First-principles data

(10-10) trigonal Cu1 Ni1 Sb2 surface in P-3m1, no. 164, 10.5 Å film
functional: LDA
electronic density of states near the Fermi level (within about 0.2 eV): 0.462 states/eV per atom

Ca2Mn2P2N in C2/m
functional: r2SCAN
electronic density of states near the Fermi level (within about 0.2 eV): 0.528 states/eV per atom
isotropic shear modulus μ (Hill approximation): 58.44 GPa
isotropic Young's modulus in the Voigt–Reuss–Hill (VRH) scheme: 146.8 GPa
Poisson's ratio (Voigt–Reuss–Hill average): 0.256
polycrystalline longitudinal sound velocity: 6.623 km/s
transverse wave speed c_T in a polycrystalline solid: 3.792 km/s

TaPdTe2 in P21/c, sheet, 2 layers
functional: HSE06+D3(BJ)
remark: doubtful
electronic density of states near the Fermi level (within about 0.2 eV): 0.274 states/eV per atom

(100) tetragonal Co3 Fe1 Sc4 surface in I4/mmm, no. 139, 6.5 Å film
functional: r2SCAN
electronic density of states near the Fermi level (within about 0.2 eV): 0.794 states/eV per atom
largest atomic spin magnetic moment: 2.674 μ_B